DFT results

Within HSE, a (0 0 1) slab of YIrGa in Pnma (slab thickness = 3.8 Å) (remark: doubtful) is found to have a density of states within about 0.2 eV of the Fermi energy of 0.398 states/eV per atom.
A (1 0 0) slab of LaIrSbO in P4/nmm (slab thickness = 6.3 Å) was studied in HSEsol+SOC (remark: doubtful: it includes the strain energy of another functional's geometry), where its surface energy per unit area equals 1.23 J/m².
Hf<sub>2</sub>Co<sub>6</sub>B in Fm-3m was studied in PET-OMat-S (machine-learned potential), where its K<sub>0</sub> equals 199 GPa.
Within SevenNet-l3i5 (machine-learned potential), SrMn2SiGe in Cmcm (remark: doubtful: it relaxed to a cell whose proportions differ from the given one's by over 8%) is found to have a K<sub>0</sub> of 60 GPa.
Within r2SCAN+D3(BJ), a (11-20) slab of LaRuSbO<sub>6</sub> in P312 (slab thickness = 10.5 Å) is found to have a net magnetic moment μ of 0.11 μB/atom.
The (100) surface of CaCu9Cd2 in P4/mbm (8.3 Å film) was studied in r2SCAN+SOC, where its density of states within about 0.2 eV of the Fermi energy equals 0.335 states/eV per atom.
A neutral vacancy on the zirconium sublattice (site 1 of 4) in Zr<sub>7</sub>C<sub>3</sub>N<sub>4</sub> in C2/m (42-atom host supercell, chemical potentials taken from the elemental phases) was studied in r²SCAN, where its formation energy E<sub>f</sub> equals 5.91 eV.
A (0 1 0) slab of BaHOBr in Pnma (slab thickness = 4.3 Å) was studied in HLE17, where its E<sub>vac</sub> − E<sub>VBM</sub> equals 7.82 eV.
Li<sub>3</sub>CuCl<sub>4</sub> in R3m was studied in GGA-PBEsol, where its K<sub>0</sub> equals 32 GPa.
Ba2Ag3GaAl4 in P-4m2 was studied in rev-vdW-DF2, where its enthalpy of formation equals -0.29 eV/atom.
A neutral interstitial carbon atom in Ag<sub>12</sub>Zn<sub>3</sub>Al in P4/mmm (supercell of 32 atoms) was studied in GGA-PBEsol, where its density of states within about 0.4 eV of the Fermi energy equals 0.272 states/eV per atom.
Mg<sub>4</sub>Pd<sub>6</sub>BiSb in C2/m was studied in r²SCAN, where its ρ equals 8.661 g/cm³, its mean nearest-neighbour (NN) spacing equals 2.729 angstrom, its a equals 13.74 angstrom, its b lattice parameter equals 4.588 angstrom, its lattice parameter c equals 7.948 angstrom and its β (conventional cell) equals 125.3 deg.
Germanium incorporated on the gallium sublattice in MnRuCoGa in F-43m (site fraction 1/8) was studied in PBEsol+DMFT, where its maximum dynamically screened moment of a d shell in the paramagnetic state equals 3.465 μB and its maximum equal-time d-shell moment equals 3.651 μB.
A freestanding sheet of FeWO<sub>4</sub>Cl in P4/nmm (2-layer-thick film) was studied in rVV10 (remark: not the ground state), where its harmonic mean of the directional hole effective masses equals 2.708 m_e and its maximum atom-resolved spin moment equals 3.794 μB.
Within r²SCAN, Y3Rh2In in P4/mmm is found to have an a of 3.400 angstrom, a lattice parameter c of 11.56 angstrom, a ρ of 7.298 g/cm³, a mean nearest-neighbour (NN) spacing of 3.015 angstrom and a minimum atomic pair distance r<sub>min</sub> of 2.941 angstrom.
Within GGA-PBEsol, Y<sub>4</sub>As<sub>3</sub>Sb in Cmmm is found to have an enthalpy of formation of -1.48 eV/atom.
A (1 0 0) slab of chromium diarsenide in C2/m (slab thickness = 7.6 Å) was studied in r²SCAN, where its mean nearest-neighbour (NN) spacing equals 2.484 angstrom, its slab thickness between the outermost nuclei equals 6.374 angstrom and its minimum atomic pair distance r<sub>min</sub> equals 2.431 angstrom.
Within r²SCAN, cesium incorporated on the rubidium sublattice in Rb<sub>2</sub>VCl<sub>4</sub>Br<sub>2</sub> in I4/mmm (site fraction 1/8) (remark: doubtful: the cells may be in different spin or electronic states, so their differences needn't come from the stated change) is found to have a ΔE<sub>sub</sub> of -0.70 eV.
Arsenic incorporated on the tellurium sublattice (site 1 of 4) in InAl<sub>3</sub>Te<sub>4</sub> in P6<sub>3</sub>mc (site fraction 1/24) was studied in HSE06+D3(BJ) (remark: doubtful), where its net spin magnetization integrated over the cell equals 0.500 μB and its maximum atom-resolved spin moment equals 0.113 μB.
Cd<sub>2</sub>OS in Cmc2<sub>1</sub> was studied in r²SCAN, where its calculated maximum gap around the Fermi energy equals 0.481 eV and its calculated occupied-unoccupied gap equals 0.481 eV.
ScInCrF<sub>6</sub> in C2 was studied in r2SCAN+rVV10 (remark: doubtful: it includes the strain energy of another functional's geometry), where its enthalpy of formation equals -3.13 eV/atom.
Within LDA, ZrNi<sub>2</sub> in Fd-3m is found to have a density of states within about 0.4 eV of the Fermi energy of 1.079 states/eV per atom.
A neutral vacancy on the gold sublattice (next to 4 Al, 6 Au, 1 Mg and 3 Sc) in MgScAu<sub>4</sub>Al<sub>2</sub> in R-3m (supercell of 32 atoms) was studied in r²SCAN, where its density of states within about 0.4 eV of the Fermi energy equals 0.356 states/eV per atom.
Ta6Mo in R-3 was studied in PET-OMAD-S (machine-learned potential), where its volume equals 17.3 Å3/atom.